First-principles data

subsurface interstitial C under the Rh(110) surface, 1.6 C atoms/nm², most stable site 2.15 to 4.3 Å deep by rev-vdW-DF2 => perpendicular height of carbon measured from the outermost atoms of the clean surface -3.87 Å, shortest C–Rh distance 1.99 Å, Bader charge of the carbon atom -0.50 e
single substitutional C impurity in the surface plane of Mo(110), C relaxes off the site by rev-vdW-DF2 => perpendicular height of carbon measured from the outermost atoms of the clean surface -0.70 Å, displacement Δr of C from its nominal lattice site 1.08 Å, shortest C–Mo distance 2.10 Å, Bader charge of the carbon atom -1.21 e, maximum host-atom displacement 0.19 Å